formula & symmetry & functional & result \\
\hline
YCu$_4$Zn & F$\bar{4}$3m & r²SCAN & Cu–Cu nearest-neighbor distance 2.46 Å; NN Cu–Zn separation 2.91 Å; NN Y–Cu separation 2.92 Å \\
AgAl$_5$ & Pmmm & r²SCAN & ρλ figure of merit along the worst transport axis 8.69 ×10⁻¹⁶ Ω m² \\
Ca$_3$Au$_2$Zn$_2$As$_4$ & P$\bar{3}$m1 & r²SCAN & R at λ = 450 nm 44 %; R at λ = 550 nm 45 %; R at λ = 633 nm 39 %; R at λ = 650 nm 37 % \\
K2CuFe(CN)6 & C2/m & r²SCAN & hole effective mass at 9° from the normal to the bc plane 2.7 m_e; m$_h$* (∥ b) 6.3 m_e; effective hole mass along a direction tilted 9° from the c axis 6.4 m_e \\
Ni$_5$InSe & P4/mmm & r²SCAN & D(E$_F$) 0.62 per eV per atom \\
CsKHfS$_3$ & C2/c & r2SCAN + spin-orbit coupling & SOC-corrected r2SCAN band gap 2.61 eV \\
CoNi$_2$P & Pnma & r²SCAN & cobalt site moment 1.54 Bohr magnetons; nickel site moment 0.14 Bohr magnetons \\
Mg2AgZn3 & Fmmm & r²SCAN & E$_{form}$ -0.1 eV atom⁻¹ \\